Computed values

crystal	symmetry	system	theory	result
Sb4Se4I3Cl	Cm	-	PET-OMat-S+D3(BJ) (machine-learned potential)	lowest zone-center optical phonon frequency (negative if imaginary) 22.75 1/cm
ScMnAsO	P4/nmm	-	GGA-PBEsol	lowest zone-center optical phonon frequency (negative if imaginary) 79.37 1/cm
In2AgSn2	P3m1	-	GGA-PBEsol	lowest zone-center optical phonon frequency (negative if imaginary) 56.37 1/cm
Nb3Fe	Fm-3m	-	MACE-MPA-0 (machine-learned potential)	lowest zone-center optical phonon frequency (negative if imaginary) 189.7 1/cm
Cs3Rb2CuSb2	R-3m	applied [0001]–[11-20] shear of +4.5%	r²SCAN	lowest zone-center optical phonon frequency (negative if imaginary) 31.65 1/cm; average electronic part of the relative permittivity 6.068; long-wavelength index of refraction (isotropic average) 2.463
Cd6SeS3Te2	C2	applied [100]–[010] shear of +1.2%	PET-OMAD-S+D3(BJ) (machine-learned potential)	lowest zone-center optical phonon frequency (negative if imaginary) 29.40 1/cm
NiPtAl2	P4/mmm	uniaxially strained by +0.8% along [001]	rVV10	lowest zone-center optical phonon frequency (negative if imaginary) 92.63 1/cm
CrB4	Immm	-0.8% (001) biaxial strain	PET-OMAD-S (machine-learned potential)	lowest zone-center optical phonon frequency (negative if imaginary) 450.2 1/cm
Nb4B2SnAs	P-6m2	-	GGA-PBEsol	lowest zone-center optical phonon frequency (negative if imaginary) 90.95 1/cm; ab-plane electron-phonon resistivity at room temperature 24.80 micro-ohm cm; phonon-limited electrical resistivity ρ_c at room temperature 26.32 micro-ohm cm; λ 0.284; electron MFP at room temperature 8.433 nm
CdZn3S3Te	P3m1	at 2 GPa	r²SCAN	lowest zone-center optical phonon frequency (negative if imaginary) 37.81 1/cm
TaAgAl	Imma	-	GGA-PBEsol	lowest zone-center optical phonon frequency (negative if imaginary) 42.79 1/cm
Ta3In	P4/mmm	-	PET-MAD-S 1.6 (machine-learned potential)	lowest zone-center optical phonon frequency (negative if imaginary) 109.3 1/cm
Si	C2/m	at a pressure of 2 GPa	r²SCAN	lowest zone-center optical phonon frequency (negative if imaginary) 91.88 1/cm
ordered InAl0.5Ga0.5NSb	Pm	-	PET-OMat-S (machine-learned potential)	lowest zone-center optical phonon frequency (negative if imaginary) 36.70 1/cm
Ca3PIBr2	P4/mmm	-	SevenNet-0 (machine-learned potential)	lowest zone-center optical phonon frequency (negative if imaginary) 20.07 1/cm
HfZr2NbN4	Pmmm	-	GGA-PBEsol	lowest zone-center optical phonon frequency (negative if imaginary) 111.4 1/cm
Li6NO5I	F-43m	-	SevenNet-l3i5 (machine-learned potential)	lowest zone-center optical phonon frequency (negative if imaginary) 132.7 1/cm
Ga5N2As3	R3m	at a pressure of 3 GPa	GGA-PBEsol	lowest zone-center optical phonon frequency (negative if imaginary) 42.25 1/cm
Ag4CuSi	P4/mmm	-	PET-OMat-S (machine-learned potential)	lowest zone-center optical phonon frequency (negative if imaginary) 69.73 1/cm
TiAu4	I4/m	uniaxially strained by -0.75% along [100]	r²SCAN	lowest zone-center optical phonon frequency (negative if imaginary) 66.20 1/cm
BSeCl	Amm2	-	rVV10	lowest zone-center optical phonon frequency (negative if imaginary) 70.91 1/cm
ordered BeTe0.75Se0.25	Amm2	-	r²SCAN	lowest zone-center optical phonon frequency (negative if imaginary) 27.95 1/cm
SrLaIr4Ge4	Cmmm	-	r²SCAN	lowest zone-center optical phonon frequency (negative if imaginary) 74.11 1/cm
Ba2N2I	C2/c	-	PET-OMat-S (machine-learned potential)	lowest zone-center optical phonon frequency (negative if imaginary) 51.40 1/cm